{"compound": "Ga3 Ge1 Ta2 (113) surface", "space_group": "Amm2, No. 38", "method": "r2SCAN", "surface energy [J/m2]": 1.64}
{"compound": "O5 Ta2 (11-2) surface", "space_group": "C2/m, No. 12", "method": "r2SCAN", "surface energy [J/m2]": 0.58}
{"compound": "Ca2 Mg1 Pb2 Sn1 Te6 (001) surface", "space_group": "C2/m, No. 12", "method": "r2SCAN+rVV10", "surface energy [J/m2]": 0.45}
{"compound": "K2 Mg1 Ni1 O7 Si2 (20-21) surface", "space_group": "P312, No. 149", "method": "r2SCAN+U", "surface energy [J/m2]": 0.87}
{"compound": "Al1 Cd1 K1 P2 (11-1) surface", "space_group": "P2/m, No. 10", "method": "r2SCAN", "surface energy [J/m2]": 0.41}
{"compound": "Cs2 Te3 Ti1 (001) surface", "space_group": "Cmcm, No. 63", "method": "r2SCAN+rVV10", "surface energy [J/m2]": 0.26}
{"compound": "AgAuSc2O4", "space_group": "P2/c", "system": "(12-3) surface", "method": "r2SCAN+rVV10", "surface energy [J/m2]": 1.28}
{"compound": "C1 N7 Ti8 (100) surface", "space_group": "Fm-3m, No. 225", "method": "r2SCAN", "surface energy [J/m2]": 1.50}
{"compound": "Ba5 F12 K2 (10-2) surface", "space_group": "P1, No. 1", "method": "r2SCAN+rVV10", "surface energy [J/m2]": 0.38}
{"compound": "tetragonal Mo2B", "space_group": "I4/mcm", "system": "(310) surface", "method": "r2SCAN", "surface energy [J/m2]": 3.34}
{"compound": "Li1 O6 Ta1 W1 (01-12) surface", "space_group": "R3, No. 146", "method": "r2SCAN", "surface energy [J/m2]": 1.09}
{"compound": "Ge3 O8 Pt1 (101) surface", "space_group": "P-42_1m, No. 113", "method": "r2SCAN", "surface energy [J/m2]": 1.57}
{"compound": "Hf1 N1 Sc3 (10-14) surface", "space_group": "P-3m1, No. 164", "method": "r2SCAN", "surface energy [J/m2]": 1.42}
{"compound": "Ca1 Pt12 Zn3 (111) surface", "space_group": "Im-3m, No. 229", "method": "r2SCAN", "surface energy [J/m2]": 1.47}
{"compound": "Ga6 Li3 N7 (0001) surface", "space_group": "R-3m, No. 166", "method": "r2SCAN", "remark": "may be polar", "surface energy [J/m2]": 1.75}
{"compound": "Ti2SiC MAX phase (20-21) surface", "method": "r2SCAN", "surface energy [J/m2]": 2.12}
{"compound": "Au1 Fe7 (001) surface", "space_group": "P4/mmm, No. 123", "method": "r2SCAN", "surface energy [J/m2]": 1.52}
{"compound": "Cs2 Ge1 Mg1 (310) surface", "space_group": "Cmcm, No. 63", "method": "r2SCAN", "surface energy [J/m2]": 0.33}
{"compound": "Ag3 As4 Ge5 P2 (103) surface", "space_group": "I-42m, No. 121", "method": "r2SCAN", "remark": "perhaps lowered by a distortion", "surface energy [J/m2]": 0.85}
{"compound": "B1 Be6 Cl3 F12 (01-12) surface", "space_group": "R3m, No. 160", "method": "r2SCAN", "surface energy [J/m2]": 0.47}
{"compound": "Ir2In2Sn", "space_group": "Pcca", "system": "(001) surface", "method": "r2SCAN", "remark": "perhaps lowered by a distortion", "surface energy [J/m2]": 1.55}
{"compound": "Y2Pd5Si2", "space_group": "P4/mmm", "system": "(103) surface", "method": "r2SCAN", "surface energy [J/m2]": 1.61}
{"compound": "Cd4 In4 Ir1 Li3 Pd4 (100) surface", "space_group": "P4/mmm, No. 123", "method": "r2SCAN+rVV10", "surface energy [J/m2]": 1.17}
{"compound": "Al1 Co4 Mn3 (103) surface", "space_group": "I4/mmm, No. 139", "method": "r2SCAN", "surface energy [J/m2]": 2.63}
{"compound": "BAsO3", "space_group": "R3c", "system": "(11-20) surface", "method": "r2SCAN", "surface energy [J/m2]": 0.30}
{"compound": "alpha-Hg (21-31) surface", "space_group": "R-3m, No. 166", "method": "r2SCAN+rVV10", "remark": "perhaps lowered by a distortion", "surface energy [J/m2]": 0.50}
{"compound": "Ca1 Pb3 (221) surface", "space_group": "Pm-3m, No. 221", "method": "r2SCAN", "surface energy [J/m2]": 0.51}
{"compound": "NiIr3", "space_group": "I4/mmm", "system": "(112) surface", "method": "r2SCAN", "surface energy [J/m2]": 2.37}
{"compound": "TaWFeCoGeSi", "space_group": "P1", "system": "(001) surface, no spin", "method": "r2SCAN", "remark": "may be polar", "surface energy [J/m2]": 3.01}
{"compound": "Au1 Ni12 V1 Zn2 (111) surface", "space_group": "I4/mmm, No. 139", "method": "r2SCAN", "surface energy [J/m2]": 1.98}
{"compound": "Ba2 Nb2 O7 (100) surface", "space_group": "Imma, No. 74", "method": "r2SCAN+rVV10", "surface energy [J/m2]": 1.00}
{"compound": "Bi1 Se2 (01-12) surface", "space_group": "P-3m1, No. 164", "method": "r2SCAN+rVV10", "surface energy [J/m2]": 0.20}